First-principles data

We ran optPBE-vdW on As<sub>5</sub>BGa<sub>3</sub>In (space group R3m, no. 160) (keeping the InGa<sub>3</sub>BP<sub>5</sub> lattice) and found that its average DOS within approximately ±0.2 eV of the Fermi level is 0.029 states/eV per atom. When Sn2GePb7 (space group R3m) is calculated with DFT-PBEsol, the average DOS within approximately ±0.2 eV of the Fermi level is 0.237 states/eV per atom.